First-principles data

Compound & Case & Functional & Remark & Result \\
\hline
aqueous cleavage of the Si-O bond of Si(CH2SiH3)(OH)2-OSiH3 (a cluster model of a low-k film or a silane's monolayer) by acid hydrolysis with H3O⁺ & explicit solvation by 3 further H2O, 1 mol dm⁻³ etchant, by an associative mechanism & LC-ωPBE-D3(BJ)/SMD//B3LYP-D4 & this method missed its lab check; the change with temperature is unreliable; probably too high, as the hydronium must stay beside the bond & base-10 logarithm of the per-bond Eyring rate in s⁻¹ at 80 °C and an etchant concentration of 1 mol L⁻¹ -3.5; base-10 logarithm of the per-bond Eyring rate in s⁻¹ at 160 °C and an etchant concentration of 1 mol L⁻¹ -2.3 \\
monoclinic (P21/c) HfO2 with Ca on 3.12% of the cation sites and compensating vacancies on 1.56% of the O sites & stress-free, one quasi-random Hf31CaO63 cell & r²SCAN & not checked against measurements & average high-frequency dielectric constant ε$_{∞}$ 4.49 \\
isolated neutral F–Mo atom pair & lowest-energy state found, zero impact parameter, as a function of c.m. collision energy & scalar-relativistic r²SCAN & not checked against measurements & closest-approach distance at 1000 eV 0.4551 Å; closest-approach distance at 3000 eV 0.2976 Å \\
gas-phase dissociation NEtMe → C2H5 + NMe & parent molecule: ethylmethylaminyl radical & ωB97M-V//ωB97X-D3(BJ) & not checked against measurements & bond strength (BDE, 0 K) 3.10 eV \\